DFT results

| Formula | Space group | Case | Functional | Remark | Mean electron mass [m_e] |
|---|---|---|---|---|---|
| CsRbMgSe2 | I-4m2 | - | vdW-DF3-opt2 | - | 0.23 |
| Ca6S5 | C2/m | - | r2SCAN+D4 | doubtful | 0.59 |
| Rb2CaSnO4 | P2/m | - | r2SCAN | - | 0.34 |
| Al3PAsSb | P3m1 | - | LDA | - | 0.33 |
| ordered Cd0.5Zn0.5SiSbP | C2 | - | SCAN+rVV10 | - | 0.18 |
| LiRhS2 | P-3m1 | - | LDA | - | 0.60 |
| ordered Ga0.4Al0.6N | R3m | - | r2SCAN+D3(BJ)-ATM | - | 0.25 |
| ordered Ga0.8Al0.2P0.6As0.4 | R3m | - | SCAN+rVV10 | - | 0.11 |
| Ag2FeSiS4 | Fmm2 | - | r2SCAN | - | 2.06 |
| ScAlN2 | R3m | at 4 GPa | PBEsol | doubtful: the result may have an error that comes from the set-up or the analysis | 1.76 |
| LaInS2 | R-3m | - | HSE06 | - | 0.32 |
| Ga2AlPAs2 | P3m1 | - | PBEsol | - | 0.07 |